DFT results

Within r²SCAN+rVV10, a top Zr atom (originally bonded to 6 F; already out on the surface, 6.4 Å from its lattice site) carrying 3 SCH3 (the surface has 3 F fewer) on fluorinated m-ZrO2(-111), F areal density 18.0 × 10¹⁴ cm⁻² (restructured surface, 1.33 nm² supercell) (remark: a state may be metastable; includes a rearrangement of the surface; the surface has many rebuilt forms, and lower ones may exist; the surface is metastable, as it has a lower form) is found to have a QTAIM charge of the Zr atom of 2.45 e, a summed ligand Bader charge of -1.33 e, a Δz(Zr), outward positive of -0.17 angstrom, a shortest Zr–surface bond length of 2.22 angstrom and a number of surface bonds retained by the Zr atom of 2.